DFT results

Q: What does DFT-HSE06 give for Ni4BC (P4/mmm)?
A: The calculated band gap is 0.00 eV.

Task: estimate the DFT-r2SCAN result for Nb₂ZnC (P6₃/mmc, No. 194) (under biaxial strain of +1% in the (10-10) plane).
Answer: volume 14.7 Å³/atom

Q: What does DFT-r2SCAN give for CdZnS₂ (Pmn2₁, No. 31) (in the HgZnS₂ lattice) (remark: without LO-TO splitting)?
A: The highest zone-center phonon is 317 cm-1.

Q: What does PET-OMAD-S (machine-learned potential) give for V2Sn (I4/mmm)?
A: The elastic constant C44 is 74.43 GPa, the Poisson's ratio (Hill average) is 0.303, the longitudinal speed of sound in a polycrystal is 5.515 km/s, the transverse speed of sound in a polycrystal is 2.930 km/s and the elastic Debye temperature is 392.0 K.

Task: estimate the DFT-PBEsol result for TaWSi2C4 (P3m1).
Answer: formation energy 0.11 eV/atom

Q: What does DFT-PBEsol give for palladium(II,IV) fluoride (R-3c, No. 167) (+3.6% shear deformation between [1-100] and [11-20])?
A: The density of states within about 0.2 eV of the Fermi level is 0.699 states/eV per atom, the energy relative to the unstrained cell is 0.830 meV/atom and the shear stress is 0.567 GPa.

Q: What does DFT (LDA) give for CsRb2I3 (P-3m1)?
A: The hole mass (harmonic mean over directions) is 0.893 m_e, the shear modulus (Hill average) is 5.87 GPa, the Young's modulus (Hill average) is 15.67 GPa, the elastic constant C11 is 23.94 GPa and the elastic constant C12 is 8.81 GPa.

Task: estimate the r2SCAN-L result for NaSrRhF6 (P312).
Answer: volume 15.1 Å³/atom

Task: estimate the DFT-PBEsol result for Al₅PSb₄ (I-4, No. 82) (under biaxial strain of -1.2% in the (001) plane).
Answer: lowest optical phonon at the zone centre (negative if imaginary) 78.60 cm⁻¹, mean lattice thermal conductivity at 300 K 23.71 W/(m K), lattice thermal conductivity across the c axis at 300 K 23.20 W/(m K), lattice thermal conductivity along the c axis at 300 K 24.74 W/(m K) and mean lattice thermal conductivity at 300 K with a single isotope of each element 24.01 W/(m K)

Task: estimate the mBEEF result for LaAu₄ (I4/mmm, No. 139).
Answer: density of states within about 0.4 eV of the Fermi level 0.372 states/eV per atom

Task: estimate the DFT (LDA) result for Ge2Si (I41/amd) (+2% biaxial strain in the (110) plane).
Answer: energy relative to the unstrained cell 7.581 meV/atom and mean in-plane stress, positive in tension 2.776 GPa

Task: estimate the rev-vdW-DF2 result for MoSn₃S₆Se₂ (C2/m, No. 12).
Answer: formation energy -0.40 eV/atom